Calculations on Al3Sc2Zn3 [Amm2] with r2SCAN yield a V/N of 16.6 Å3/atom.